## Cu/Cu(111), single adatom at a B-type step with alternating Cu and Ag edge atoms
r2SCAN+rVV10 results
remark: this method missed its lab check on metal adatoms; the adatom is metastable, as it's lower once it enters or rearranges the surface; the added element's arrangement is assumed
adsorption energy at the step's foot, from the free atom (negative if bound): -3.803 eV

## one Ni adatom at the A step of Ru(0001), the step with a square microfacet
r2SCAN+rVV10 results
remark: this method missed its lab check on metal adatoms; the slab's magnetism may be an artefact
adsorption energy at the step's foot, from the free atom (negative if bound): -4.949 eV

## lone Cu adatom on stepped Rh(111) at the B step (triangular microfacet)
r2SCAN+rVV10 results
remark: this method missed its lab check on metal adatoms; the slab's magnetism may be an artefact
adsorption energy at the step's foot, from the free atom (negative if bound): -4.146 eV

## a single Ir adatom at an A step (with a square microfacet), with Co in every second site of its edge, of Ir(111)
r2SCAN+rVV10 results
remark: this method missed its lab check on metal adatoms; the adatom is metastable, as it's lower once it enters or rearranges the surface; the added element's arrangement is assumed
adsorption energy at the step's foot, from the free atom (negative if bound): -7.037 eV

## lone molybdenum adatom at a close-packed step on Mo(110) whose edge has bismuth in every second site
RPBE results
remark: the same calculation in r2SCAN+rVV10 missed its lab check on metal adatoms; the adatom is metastable, as it's lower once it enters or rearranges the surface; the added element's arrangement is assumed
adsorption energy at the step's foot, from the free atom (negative if bound): -4.798 eV

## Al/Al(111), single adatom at a B-type step with alternating Al and Si edge atoms
r2SCAN+rVV10 results
remark: this method missed its lab check on metal adatoms; the added element's arrangement is assumed
adsorption energy at the step's foot, from the free atom (negative if bound): -3.472 eV